Computed values

Calculations on the reaction SiMe3(NEt2) → SiMe3* + NEt2* (with one of the surface's OH pulled off it and onto the Si, so that the unit has no bond to the surface; SiMe3(NEt2) = (diethylamino)trimethylsilane) on OH-terminated amorphous HfO$_2$ (6.7 OH nm⁻²) (A = 1.19 nm² per cell) with r2SCAN+rVV10 (remark: one patch of a glass that a learned potential made) yield a Bader charge of the reacting Hf atom at the transition state of 2.73 e, a Bader charge of the reacting O atom at the transition state of -1.43 e, a Bader charge of the reacting Si atom at the transition state of 2.96 e and a Bader charge of the reacting N atom at the transition state of -1.23 e.